First-principles data

1. FrHPo (Amm2), (010) surface, 12.5 Å film: r²SCAN calculated band gap 0.00 eV
2. ScNiAl2 (Cmcm), (001) surface, 16.6 Å film: DFT-LDA work function φ 4.16 eV
3. Pb₂SSnTe₂ (P-3m1, #164), Se-on-S substitution (Se(S)), 1 in 4: DFT-LDA substitutional energy 0.15 eV
4. AuLaSTe (R-3m, #166), nanosheet, 1 layer: HSE06+D3(BJ) (remark: doubtful) electron affinity χ 4.80 eV
5. Ni₆Si₄Zr (P-6m2, #187), Sn-on-Si substitution (Sn(Si)) (6-fold site), 1 in 12: r2SCAN+SOC (remark: doubtful: it includes the strain energy of another functional's geometry) substitutional energy 1.80 eV
6. CaGa₄Ir (Pmma, #51), (001) slab, 6.9 Å film: r²SCAN work function φ 3.45 eV
7. Co₂Cu₂Ni (R-3m, #166), (10-11) slab, 4.3 Å film: PBEsol+DMFT maximum long-time d-shell magnetic moment in the paramagnetic phase 1.643 μ_B, largest unscreened (instantaneous) d-shell local moment 1.871 μ_B, quasiparticle mass enhancement 1/Z 4.493
8. MoSe₄W (R3m, #160), As-on-Se substitution (As(Se)) (site 4 of 4), 1 in 16: r2SCAN+rVV10 cell parameter a 3.318 Å, c-axis length 38.54 Å, ⟨d_NN⟩ (dopant site, 3-fold coordination) 2.516 Å, relative change in mean atomic volume -1.297 %
9. CrRh₂₀V₃ (Fmm2, #42): SevenNet-0 (machine-learned potential) modulus of rigidity (Hill average) 54.76 GPa, VRH Young's modulus 152.8 GPa, maximum phonon frequency at Γ (simulation cell) 219.5 1/cm, enthalpy of mixing ΔH_mix from the P-62m end members CrRh₅ and VRh₅ 3.524 meV per atom, Poisson's ratio (Hill) 0.396, polycrystalline longitudinal sound velocity 5.330 km s⁻¹
10. F₆MgMnRb₂ (P4/mmm, #123): HSE (remark: not the ground state) calculated widest gap in the density of states around E_F 5.107 eV, calculated electronic gap between occupied and empty levels 5.107 eV, highest spin moment of any atom 4.434 μ_B
11. Ag₃RbSe₂ (P-3m1, #164): r²SCAN c33 11.08 GPa, c44 10.94 GPa, Poisson's ratio (Hill) 0.251, polycrystalline longitudinal sound velocity 2.209 km s⁻¹, speed of sound (shear waves, polycrystal) 1.273 km s⁻¹, θ_D from elastic constants 133.4 K
12. laurionite-type BaHIO, Y-on-Ba substitution (Y(Ba)), 1 in 8: optB86b-vdW cell spin magnetic moment 0.991 μ_B
13. TaNbCrFe (P4mm): HSE net spin moment 0.35 Bohr magnetons per atom
14. Hf₂MoPd (P4/mmm, #123), (110) slab, 4.7 Å film: GGA-PBEsol work function φ 4.18 eV
15. AsCuZr₄ (P4/mcc, #124), (101) slab, 8.3 Å film: DFT-LDA (remark: doubtful: it includes the strain energy of another functional's geometry) surface formation energy 2.01 J/m2
16. ScBiSb2Se6 (Cm), sheet, 2 layers: rVV10 (remark: doubtful) E_vac − E_VBM 4.96 eV